Calculated properties

H at the Σ5 (210)[001] symmetric tilt grain boundary in fcc Rh, interstitially segregated, 6.19 solute atoms per square nanometre by LAK + Landauer transport (remark: the same calculation in r2SCAN missed its lab check on pure metals' clean boundaries; may not be converged) -> specific resistance added to the clean boundary's 0.014 fΩ m², specific resistance 0.316 fΩ m², mean electron reflection probability 42.9 %, Landauer conductance per area 1.356 ×10¹⁵ S/m²
Si-doped Σ5 (310)[001] symmetric tilt grain boundary in bcc Mo, substitutional (Mo replaced), solute loading 3.19 atoms per nm² by LAK + Landauer transport (remark: the same calculation in r2SCAN missed its lab check on pure metals' clean boundaries; the solute changed the boundary's structure) -> specific resistance added to the clean boundary's 0.358 fΩ m², specific resistance 1.06 fΩ m², mean electron reflection probability 55.7 %, Landauer conductance per area 0.5248 ×10¹⁵ S/m²
Ni_Co substitution at the Σ11 (113)[1-10] STGB in CaF2-type CoSi2, segregant areal density 1.07 nm^-2 by PBEsol + Landauer transport (remark: the same calculation in r2SCAN missed its lab check on pure metals' clean boundaries; the solute hardly binds there; the solute's site lies off the boundary plane; may not be converged) -> specific resistance added to the clean boundary's 0.080 fΩ m², specific resistance 1.95 fΩ m², mean electron reflection probability 61.2 %, Landauer conductance per area 0.3144 ×10¹⁵ S/m²
Ti at the (114)[1-10] Σ9 STGB of fcc Cu, substitutional (Cu replaced), solute loading 3.69 atoms per nm² by LAK + Landauer transport (remark: the same calculation in r2SCAN missed its lab check on pure metals' clean boundaries; a lower structure may exist; may not be converged) -> specific resistance added to the clean boundary's 0.282 fΩ m², specific resistance 0.404 fΩ m², mean electron reflection probability 31.3 %, Landauer conductance per area 0.7755 ×10¹⁵ S/m²
Mg at the Σ5 (210)[001] symmetric tilt grain boundary in fcc Ir, substitutional (Ir replaced), solute loading 3.03 atoms per nm² by PBEsol + spin-orbit coupling + Landauer transport (remark: the same calculation in r2SCAN missed its lab check on pure metals' clean boundaries; may not be converged) -> specific resistance added to the clean boundary's 0.198 fΩ m², specific resistance 0.694 fΩ m², mean electron reflection probability 57.6 %, Landauer conductance per area 0.8297 ×10¹⁵ S/m²
Mn-doped (11-21)[1-100] symmetric tilt grain boundary in hcp Ru, substitutional (Ru replaced), solute loading 1.19 atoms per nm² by PBEsol + Landauer transport (remark: the same calculation in r2SCAN missed its lab check on pure metals' clean boundaries; the functionals differ widely on the added resistance; what a magnetic solute adds depends strongly on the functional; may not be converged) -> specific resistance added to the clean boundary's 0.032 fΩ m², specific resistance 0.430 fΩ m², mean electron reflection probability 40.1 %, Landauer conductance per area 0.9343 ×10¹⁵ S/m²
C segregated to the Σ3 (111)[1-10] symmetric tilt GB in body-centred cubic W, interstitially segregated, 1.44 solute atoms per square nanometre by PBEsol + Landauer transport (remark: the same calculation in r2SCAN missed its lab check on pure metals' clean boundaries; may not be converged) -> specific resistance added to the clean boundary's -0.11 fΩ m², specific resistance 1.30 fΩ m², mean electron reflection probability 54.7 %, Landauer conductance per area 0.4201 ×10¹⁵ S/m²
substitutional Sn on the Ni site at the Σ5(310)[001] symmetric tilt grain boundary of CsCl-type NiAl, segregant areal density 1.29 nm^-2 by LAK + Landauer transport (remark: the same calculation in r2SCAN missed its lab check on pure metals' clean boundaries; may not be converged) -> specific resistance added to the clean boundary's 0.1 fΩ m², specific resistance 0.695 fΩ m², mean electron reflection probability 40.9 %, Landauer conductance per area 0.5891 ×10¹⁵ S/m²